{"compound": "electron-induced heterolysis WF5(OH) → WF5⁺ + OH⁻ in the gas phase", "method": "B2GP-PLYP-D3(BJ)//ωB97X-D3(BJ)", "remark": "not checked against measurements", "0 K thermochemical threshold energy [eV]": 11.45}
{"compound": "baddeleyite-type hafnia", "system": "technetium atom occupying a hafnium lattice site, μ_tot(q = +3) = 0 μB, μ_tot(q = +2) = 1 μB", "method": "HISS + one-dimensional multiphonon theory with HSE06 coupling", "remark": "the host also self-traps holes; the repulsion is overstated; depends on where the coupling is taken; such values missed their lab check badly, and real capture can be far faster", "σp (direct multiphonon, 300 K, q = +2) [cm²]": 1.1e-23}
{"compound": "In-Ga-Zn oxide (amorphous, 4:1:1 metal atomic ratio)", "system": "O atom (bonded to 1 In, 1 Ga and 2 Zn; 3.36 Å from the defect) at an O vacancy (charge +2; the missing O was bonded to 3 In and 1 Zn; nearest metals In at 2.4 Å, In at 2.4 Å, In at 2.5 Å, Zn at 2.5 Å and Zn at 3.2 Å)", "method": "HSE06 on r²SCAN geometries", "remark": "such values missed their lab check; a learned potential made the glass", "¹⁷O quadrupolar coupling constant C_Q [MHz]": 2.15}
{"compound": "reaction AlH(N(CH3)3)* → AlH* + N(CH3)3* on Al-terminated θ-CuAl2(001)", "method": "RPBE//rev-vdW-DF2", "remark": "this method puts whole depositions too far uphill", "reaction energy with each species adsorbed separately [eV]": 0.17}
{"compound": "amorphous SiO2 surface with 4.1 OH nm⁻²", "system": "etch step (*O)3Si(OH) + HF(g) → (*O)2SiF(OH) + *OH (HF breaking the Si-O back bond, with a neighbouring group of the surface as the proton's relay), initial first coordination shell of one Si: four O neighbors at 1.59, 1.61, 1.64, 1.65 Å, in-plane cell area 1.45 nm²", "method": "HSE06-D3(BJ)//r²SCAN+rVV10", "remark": "not checked against measurements; one patch of a glass that a learned potential made; one site of one small amorphous model; the surface is metastable, as it has a lower form", "ΔE_ads before reaction (negative if bound) [eV]": -0.74, "energy of the product relative to the separated reactants [eV]": -1.23, "reaction energy ΔE = E(product) − E(separated reactants), most favorable site found [eV]": -1.36}
{"compound": "am-Ga2O3", "system": "O atom (bonded to 4 Ga; 3.39 Å from the defect) at interstitial H (charge +1; as a hydroxyl; nearest metals Ga at 2.5 Å, Ga at 2.7 Å, Ga at 2.8 Å, Ga at 2.8 Å and Ga at 2.8 Å)", "method": "DFT-r2SCAN", "remark": "not checked against measurements; a learned potential made the glass; without the cell's charged background, about 0.2 eV higher per unit of positive charge; with the core hole its sign may differ", "initial-state O 1s core-level shift (CLS) from the mean O binding energy in the defect-free film [eV]": 0.07, "initial-state O 1s core-level binding energy shift relative to the same atom in the defect-free structure [eV]": 0.38}
{"compound": "hexagonal close-packed ruthenium metal", "system": "substitutional yttrium impurity", "method": "DFT-PBEsol", "remark": "this method missed its lab check", "relaxation volume [Å3]": 9.1, "biaxial strain coefficient of the formation energy, (001) plane, tensile strain positive [meV/%]": -224, "strain coefficient of the formation energy for uniaxial stress along [100], tension positive [meV/%]": -82}
{"compound": "gaseous Ru(NHSiH2NHSiH2CH2CH3)Cp(CO)2", "method": "ωB97X-D3(BJ)", "total dipole moment [D]": 4.52}
{"compound": "β-Si3N4(0001) slab terminated by 6.0 NH2 and 6.0 NH per square nanometer of surface", "system": "surface N atom (bonded to 2 Si, and to Al of the adsorbate; 1.4 Å below the adsorbate-free surface's top heavy atom) beside the adsorbed product of the step N-H* + AlMe3 → N-AlMe2* + CH4, adsorption density 0.67 nm⁻²", "method": "HSE06 ΔSCF on r²SCAN+rVV10 geometries", "remark": "its lab check passed, but had no case like this; the product may have lower forms", "N 1s BE (vs. E_vac of the adsorbate-free surface, one-point calibration to experiment) [eV]": 399.88, "N 1s binding energy shift relative to the substrate peak [eV]": -0.56}
{"compound": "anatase titania", "space_group": "I41/amd, #141", "system": "yttrium–nitrogen defect pair (Y_Ti–N_O), charge state +1, C1 symmetry", "method": "PBEsol at r²SCAN's lattice", "nitrogen–oxygen bond distance in the defect center [Å]": 1.342}
{"compound": "clean tungsten (110) surface", "system": "reaction MoCl5 → MoCl4* + Cl* at a full inhibitor layer of 3-hexyne (bound by hexyne → C6H9* + ½ H2; 3.4 per nm²), cell footprint 1.48 nm², gas pressure set to 10 Pa", "method": "transition-state theory on r²SCAN+rVV10", "remark": "not checked against measurements; each molecule is taken to wait as the bound ion; from a constrained structure, not a true saddle; the inhibitors move aside, over an unknown barrier; the top may be a constrained point on the way into the layer; with estimated vibrations", "log10(k_−1/s⁻¹) for the reverse step at 400 °C": 10.2}
{"compound": "P21/c ZrO2 with 12.5% of the cations replaced by Lu and 12.5% by Ta", "system": "zero external stress, random alloy modelled by one Zr24Lu4Ta4O64 SQS", "method": "HSE06 on r²SCAN+rVV10 geometries", "remark": "not checked against measurements", "relative energy with respect to the ferroelectric Pca2_1 phase [meV per formula unit]": -49.2}
{"compound": "amorphous In-Zn mixed oxide with a molar In-to-Zn ratio of 2:1", "system": "O atom (bonded to 3 In; 1.89 Å from the defect) at an O vacancy (charge +2; the missing O was bonded to 4 In; nearest metals In at 2.0 Å, In at 2.1 Å, In at 2.3 Å, In at 2.6 Å and In at 3.4 Å)", "method": "LAK on r²SCAN geometries", "remark": "such values missed their lab check; a learned potential made the glass", "¹⁷O quadrupolar coupling constant C_Q [MHz]": 5.07}
{"compound": "clean cobalt (0001) surface", "system": "reaction [C2H5O]* + MoO2Cl2 → Cl* + [C2H5O]MoO2Cl at a full inhibitor layer of ethanol (bound by EtOH → C2H5O* + ½ H2; 5.4 per nm²), cell footprint 1.47 nm², gas pressure set to 10 Pa", "method": "transition-state theory on optB88-vdW//r²SCAN+rVV10", "remark": "not checked against measurements; from a constrained structure, not a true saddle; the adsorbed precursor is ionized, so this holds only at about one per cell; the top may be a constrained point on the way into the layer; with estimated vibrations", "Arrhenius activation energy at 400 °C, relative to the adsorbed state [eV]": 0.60, "log k (base 10, k in s⁻¹) for the surface reaction from the adsorbed state at 400 °C": 8.3}
{"compound": "gas-phase dissociation BCl2(OtBu)⁻ → BCl2⁻ + OtBu", "method": "ωB97M-V//ωB97X-D3(BJ)", "remark": "not checked against measurements; the ion is at best metastable; a dipole-bound anion wouldn't show in this basis", "ΔE_diss(0 K) [eV]": 4.07}
{"compound": "perovskite phase of PbTiO3", "system": "(001)-oriented film under -3% biaxial strain, space group P4mm, pseudocubic setting with a ≤ b", "method": "r²SCAN+rVV10", "remark": "not checked against measurements; functionals give different forms of the perovskite cell", "unit cell parameter a [Å]": 3.866, "lattice parameter b [Å]": 3.866, "c lattice parameter [Å]": 4.244, "V_cell/Z [Å3]": 63.45, "mean octahedron–anion–octahedron bond angle [deg]": 165.5}
{"compound": "InGaZnO4 (amorphous, low density, 5.53 g/cm³)", "system": "Ga atom (bonded to 4 O; 3.68 Å from the defect) at interstitial H (charge -1; as H on metal; nearest metals In at 1.8 Å, In at 2.0 Å, In at 3.3 Å, Zn at 3.4 Å and Ga at 3.4 Å)", "method": "DFT-r2SCAN", "remark": "not checked against measurements; a learned potential made the glass; usually not the lowest form at this charge; without the cell's charged background, about 0.2 eV higher per unit of positive charge; with the core hole its sign may differ", "initial-state Ga 1s core-level shift (CLS) from the mean Ga binding energy in the defect-free film [eV]": 0.30, "initial-state Ga 1s core-level binding energy shift relative to the same atom in the defect-free structure [eV]": -0.18}
{"compound": "In-Ga-Zn oxide (amorphous, 10:1:1 metal atomic ratio)", "system": "O atom (bonded to 2 In, 1 Ga and 1 Zn; 2.52 Å from the defect) at interstitial H (charge -1; as a hydroxyl; nearest metals Zn at 2.3 Å, Ga at 2.4 Å, In at 2.6 Å, In at 2.6 Å and In at 2.9 Å)", "method": "HSE06 on r²SCAN geometries", "remark": "such values missed their lab check; a learned potential made the glass; it may ionize in a larger cell; metals trap two of the electrons, and in HSE06 such forms are almost never as stable as charge +1; includes a lasting rearrangement of the glass", "¹⁷O quadrupolar coupling constant C_Q [MHz]": 3.70}
{"compound": "initially bare Al(110), after adsorbing 4.4 S per nm²", "system": "removal of one surface atom as Al(g), 0.90 nm² cell", "method": "RPBE//r²SCAN+rVV10", "remark": "not checked against measurements; a rebuilt layer, which a real surface needn't reach; an upper bound", "ΔE_removal at the most favorable site found, with any ligands drawn from the surface [eV]": 2.80}
{"compound": "gaseous SiF3O", "system": "name: trifluorosiloxy radical", "method": "PBE0-D3(BJ)//ωB97X-D3(BJ)", "adiabatic IE [eV]": 12.58}
{"compound": "GaAs(001)-β2(2×4), clean", "system": "neutral Si atom on Ga's site, cell cross-section 2.55 nm² parallel to the surface", "method": "RPBE//r²SCAN+rVV10", "remark": "r2SCAN+rVV10 missed its lab check; includes a rearrangement of the surface; the reference has a trapped carrier, so it depends on that one's depth", "segregation energy from the sixth to the fourth atomic layer, negative if favourable [eV]": -0.19}
{"compound": "In-Ga-Zn oxide (amorphous, 1:4:1 metal atomic ratio)", "system": "O atom (bonded to 3 Ga; 3.44 Å from the defect) at an O vacancy (charge +2; the missing O was bonded to 1 In and 2 Ga; nearest metals Ga at 1.7 Å, Ga at 2.1 Å, In at 2.8 Å, Zn at 3.0 Å and Ga at 3.4 Å)", "method": "LAK on r²SCAN geometries", "remark": "such values missed their lab check; a learned potential made the glass", "¹⁷O quadrupolar coupling constant C_Q [MHz]": 5.78}
{"compound": "gas-phase reaction WCl5 + Si(OH)2(OSiH3)2 → W(OSi(OH)(OSiH3)2)Cl4 + HCl", "system": "second reactant: a molecular model of a geminal silanol; surface modeled: silica", "method": "transition-state theory with Eckart tunneling on ωB97M-V//ωB97X-D3(BJ)", "remark": "not checked against measurements; overstated, as the saddle lies below the reactants; strong spin-orbit coupling is left out", "log10 of the bimolecular rate constant in cm³/(molecule·s) at 100 °C (high-pressure limit)": -14.4, "log10 of the bimolecular rate constant in cm³/(molecule·s) at 200 °C (high-pressure limit)": -14.8, "log10 of the bimolecular rate constant in cm³/(molecule·s) at 300 °C (high-pressure limit)": -15.1, "log10 of the bimolecular rate constant in cm³/(molecule·s) at 400 °C (high-pressure limit)": -15.3}
{"compound": "gas-phase reaction Ni(CO)3(CNMe) → Ni(CO)3 + CNMe", "system": "CNMe: methyl isocyanide", "method": "PBE0-D3(BJ)", "remark": "this method missed its lab check", "enthalpy of bond dissociation at 298 K [kJ/mol]": 123.1, "entropy change of the reaction at 298 K and 1 bar [J/(mol K)]": 135}
{"compound": "third transition state in the aqueous oxidation of the Ge-Si bond of Ge(OH)3-SiH3 (a cluster model of SiGe) by H2O2", "system": "3 further explicit waters, etchant at 1 mol/L, multistep oxidation; at this point: Si-O forms and H transfer", "method": "B3LYP-D4/C-PCM", "r(Ge–Si_leaving) [Å]": 4.656, "imaginary frequency magnitude [cm⁻¹]": 677}
{"compound": "the gas-phase dissociative ionization e⁻ + Hf(OEt)3 → Hf(OEt)2 + OEt⁺ (rearranged) + 2 e⁻", "method": "ωB97M-V//ωB97X-D3(BJ)", "remark": "not checked against measurements", "0 K thermochemical threshold energy [eV]": 11.00}
{"compound": "Si2N2O in non-crystalline form", "system": "reaction Si-N + HBr → Si-Br + H-N of one molecule with one Si-N bond, one representative 1.78 Å bond, attacked Si coordinated by 1 O and 3 N, leaving N by 3 Si at 123° and 123° to that bond", "method": "PBE0-D3(BJ) on r²SCAN+rVV10 geometries", "remark": "a learned potential made the glass; the molecule splits at another bond first; the attacked bond doesn't fully break", "calculated band gap Eg of the simulation cell (Γ point, product) [eV]": 5.27}
{"compound": "rutile (101) TiO2/GeO2 SL", "system": "(m, n) = (2, 1) cation layers, stress σ = 0, space group P21/c", "method": "DD-PBE0 on r²SCAN+rVV10 geometries", "remark": "not checked against measurements", "calculated energy band gap [eV]": 3.49}
{"compound": "the gas-phase dissociative electron attachment e⁻ + SbCl2(OEt) → SbCl2 + OEt⁻", "method": "r²SCAN-D4//ωB97X-D3(BJ)", "remark": "not checked against measurements", "0 K thermochemical threshold energy [eV]": 1.42}
{"compound": "MoBr3 adsorbed on Mo(110) with an Br precoverage of 5.3 nm⁻²", "system": "1.12 nm² of surface per periodic cell", "method": "RPBE//rev-vdW-DF2", "remark": "the same calculation in rev-vdW-DF2 missed its lab check on clean surfaces", "adsorption energy E_ads (negative = bound) [eV]": -1.84}
{"compound": "Si4O5N2/Si(001)", "system": "Si vacancy (charge 0; 1.8 Å into the Si from the interface; nearest its centre are O at 1.2 Å, Si at 2.2 Å and Si at 2.3 Å) in a stack", "method": "PBEsol on HSE06 geometries", "remark": "atoms' shifts narrowly missed their lab check; one small model of the interface; atoms move off their sites", "defect-induced initial-state O 1s core-level shift for one atom 1.2 Å from the defect center [eV]": 0.12, "defect-induced initial-state Si 2p core-level shift for one atom 2.2 Å from the defect center [eV]": 0.61, "defect-induced initial-state Si 2p core-level shift for one atom 2.3 Å from the defect center [eV]": -1.11, "defect-induced initial-state Si 2p core-level shift for one atom 2.4 Å from the defect center [eV]": 0.22, "defect-induced initial-state O 1s core-level shift for one atom 3.1 Å from the defect center [eV]": 0.19, "defect-induced initial-state Si 2p core-level shift for one atom 3.6 Å from the defect center [eV]": -0.03}
{"compound": "ZrO2:Sc (Pca2₁, 6.25% cation-site substitution, 1.56% of O sites vacant for charge balance)", "system": "ε = -1% (biaxial), (111) film, Zr30Sc2O63 SQS supercell, uniform P reversal, oxygen moving across the cation planes via a Pbcm structure", "method": "DFT (LDA)", "remark": "the same calculation in r2SCAN+rVV10 missed its lab check; real films switch at far lower fields", "theoretical intrinsic coercivity from the steepest slope of the polarization-reversal path, forward [MV/cm]": 15.6, "intrinsic coercive field from the maximum slope of the switching path, backward [MV/cm]": 14.8}